amorphous Al₂O₃ slab terminated by 7.2 F per nm², full inhibitor layer of aniline (bound by aniline → aniline*), in-plane cell area 1.11 nm², areal density of 0.9 molecules/nm²
functional: r2SCAN+rVV10
remark: one more molecule would fit; one patch of a glass that a learned potential made; the slab has a lower form
mean N-Al bond length to the surface: 2.03 Å
mean Bader charge of the largest adsorbed fragment of a molecule: 0.07 e
change in cell dipole moment relative to the uninhibited surface, positive with the positive end outward: 0.44 e Å